{"compound": "In4SSe5", "space_group": "C2/m", "method": "r²SCAN-L", "remark": "doubtful: it includes the strain energy of another functional's geometry", "energy of formation [eV per atom]": -0.59}